Simulation summary

rev-vdW-DF2 gives surface-bound C2H4 on silicon-terminated tetragonal WSi2(112) (remark: this method missed its lab check on binding energies) a harmonic free energy of adsorption at 10 Pa (200 °C) of -0.11 eV, a harmonic free energy of adsorption at 10 Pa (300 °C) of 0.15 eV and a harmonic free energy of adsorption at 10 Pa (400 °C) of 0.40 eV.
rev-vdW-DF2//r²SCAN+rVV10 predicts that the etch step (*Si)3SiCl + Cl2(g) → (*Si)2SiCl2 + *SiCl (Cl2 breaking the Si-Si back bond) on Si(111) with one H bonded to every outermost Si atom (in-plane supercell area: 1.15 nm2) (remark: r2SCAN+rVV10 missed its lab check on barriers; a lower path may exist) has an activation barrier (from the adsorbed state) of 0.89 eV, a transition-state energy (relative to the separated reactants) of 0.64 eV and an overall barrier (largest rise from any state to a later one) of 0.89 eV.
HSE06 hybrid DFT predicts that a vacancy of Si in Si2N2O (space group Cmc21) (charge -1, spin 1/2, about C1 symmetry, nucleus: N with 2 Si at 1.71 Å, with the most spin) (remark: this charge is never the stable one) has a principal ¹⁴N hyperfine value (smallest in size) of -12.0 MHz, a principal ¹⁴N hyperfine value (middle in size) of -12.7 MHz, a principal ¹⁴N hyperfine value (largest in size) of 105 MHz and a core-polarization part of the isotropic ¹⁴N hyperfine coupling of -38.6 MHz.
r²SCAN with semicore states gives an In atom (bonded to 5 O at 2.06 to 2.26 Å) in InGaZnO4 (amorphous) (non-defective cell, melt-quench realization 8) (remark: such values missed their lab check, which had only other elements; a learned potential made the glass) a quadrupole coupling C_Q of ¹¹⁵In of -241 MHz.
r²SCAN-D4//ωB97X-D3(BJ) gives the gas-phase dissociative electron attachment e⁻ + GeCl3(OEt) → GeCl3 + OEt⁻ (remark: not checked against measurements) a thermochemical threshold energy at 0 K of 1.86 eV.
DFT (PBEsol) predicts that a kink in the close-packed type-B ledge, whose riser is a triangular microfacet, on the (111) surface of rhodium (space group No. 225) (no reconstruction, (13 15 7) vicinal surface with 7.7 Å wide terraces and a kink-kink distance of 9.3 Å, average for 9-fold coordinated Rh atoms (neighbors within 3.20 Å)) has an outward displacement from the bulk site (normal to the vicinal surface) of -0.05 Å, a mean change in its bond lengths from the bulk of -1.0 % and a centre of its occupied d states (relative to the Fermi level) of -2.63 eV.
optB88-vdW//rev-vdW-DF2 gives the reaction Co(cyclo[CCHCHCHCH])* → Co* + cyclo[CCHCHCHCH]* on Co/Si-terminated CoSi(100) precovered with 15.4 Si per nm² (1.17 nm² cell) (remark: the same calculation in rev-vdW-DF2 missed its lab check on clean surfaces' barriers; the surface itself rearranges; the layer rearranges into a higher form than its reference, and a lower one may exist; the barrier may be too high, as the path starts above the reactants' lowest state; the saddle has no imaginary mode on a rigid slab) a reverse activation barrier from the separately adsorbed products of 2.38 eV.
LAK on r²SCAN geometries predicts that an O atom (bonded to 2 Ga and 1 Zn at 1.83 to 2.03 Å) in non-crystalline In–Ga–Zn oxide with [In]:[Ga]:[Zn] = 2:1:1 (non-defective cell, melt-quench realization 7) (remark: such values missed their lab check; a learned potential made the glass) has a quadrupole coupling C_Q of ¹⁷O of -4.01 MHz.
HSE06 hybrid DFT predicts that Cu substituting for Ga in free-standing monolayer GaS (remark: such sites, shapes and spins missed their lab check) has a net spin moment (charge 0) of 0.0 μB, a distance from the Cu atom to its nearest neighbour, S (charge 0) of 2.20 Å, a Bader charge of the Cu atom (charge 0) of 0.45 e, a net spin moment (charge -1) of 1 μB, a distance from the Cu atom to its nearest neighbour, S (charge -1) of 2.29 Å and a Bader charge of the Cu atom (charge -1) of 0.36 e.
TASK on r²SCAN geometries gives the R3m phase of InGaZnO4 with titanium impurities occupying 6.25% of the zinc lattice sites (7.7×10²⁰ per cm³) (gallium and zinc occupying different crystal layers, neutral dopant superlattice, r2SCAN cell parameters of the undoped host, SOC excluded) (remark: not checked against measurements) a mean energy of the second-lowest Ti d level in the conduction band (above the valence band edge) of 4.16 eV, a bottom of the second-lowest Ti d level in the conduction band (above the valence band edge) of 4.12 eV, a top of the second-lowest Ti d level in the conduction band (above the valence band edge) of 4.26 eV, a filling of the second-lowest Ti d level in the conduction band of 2 % and a share on Ti of the second-lowest Ti d level in the conduction band of 76 %.
PBEsol ΔSCF on r²SCAN+rVV10 geometries predicts that a P atom (bonded to 3 O of the surface) of reacted PCl3 (split into P (on O) and 3 × Cl (on Al)) on bare (0001) surface of α-Al2O3 (adsorbed at an areal density of 0.73/nm²) (remark: its lab check passed, but had no case like this; other products may be lower) has a core-level P 2p3/2 binding energy (from the vacuum level of the adsorbate-free surface, calibrated to one measured line) of 138.09 eV.
r2SCAN meta-GGA gives SiGe:Sb (F-43m, [Sb] = 1.5×10²¹ cm⁻³, 6.25% of the Si sublattice) (long-range-ordered alloy, regularly spaced neutral dopants, constrained to the pristine r2SCAN cell, no SO coupling) (remark: not checked against measurements) a calculated band gap of the undoped host of 0.774 eV.
r²SCAN+rVV10 gives (Be, Zr)-codoped w-GaN with Be on 16.7% and Zr on 16.7% of cation sites (zero pressure, one Ga32Be8Zr8N48 SQS) a mean Born effective charge of N (perpendicular to c) of -2.75 e and a mean Born effective charge of N (along c) of -2.94 e.
transition-state theory on HSE06-D3(BJ)//r²SCAN+rVV10 gives the reaction Ru(dmbd)(CO)3 → RuC9H10O3(NH2)* (in which the surface's Si-N bond parts, with what it took from the surface in brackets; Ru(dmbd)(CO)3 = tricarbonyl(2,3-dimethylbutadiene)ruthenium) on amorphous Si3N4 with 4.3 NH2 and 4.3 NH per 100 Å² of surface (surface cell area 1.16 nm², p = 10 Pa) (remark: r2SCAN+rVV10 missed its lab check on sticking probabilities; its edge-sharing tetrahedra may be unusually reactive; one patch of a glass that a learned potential made; the product can fall back, so it assumes a further step that takes 1 s; the slab has a lower form; with estimated vibrations) a log10 of the net rate per site in s⁻¹, ignoring competing reactions (150 °C) of -15.0, a log10 of the net rate per site in s⁻¹, ignoring competing reactions (250 °C) of -12.8, a log10 of the net rate per site in s⁻¹, ignoring competing reactions (350 °C) of -11.4 and a log10 of the net rate per site in s⁻¹, ignoring competing reactions (450 °C) of -11.6.
HSE06 hybrid DFT predicts that substitutional Cu on the Hf site in ordered Hf0.5Zr0.5O2 (space group No. 7) (polar orthorhombic phase, Hf and Zr in alternate (001) planes, charge 0, spin 3/2, about C1 symmetry, nucleus: O with 1 Cu at 2.01 Å, 1 Hf at 2.04 Å and 1 Zr at 2.16 Å, 2.01 Å from the atom with the most spin) (remark: a lower, rearranged state exists) has a principal ¹⁷O hyperfine value (smallest in size) of -9.73 MHz, a principal ¹⁷O hyperfine value (middle in size) of -14.9 MHz, a principal ¹⁷O hyperfine value (largest in size) of -40.2 MHz and a core-polarization part of the isotropic ¹⁷O hyperfine coupling of 9.48 MHz.
r2SCAN meta-GGA predicts that a regular Si-O bond near the interface of SiO2 on Si0.75Ge0.25(001) strained to Si (0.6 Å into the Si0.75Ge0.25 from interface 1, total charge 0, reaction: Si-O + H2O → Si-OH + H-O) (remark: one path at one site in one model; not checked against measurements) has an energy of the initial state relative to the neutral site alone and H2O in the gas of -0.07 eV and an energy of the transition state relative to the neutral site alone and H2O in the gas of 1.57 eV.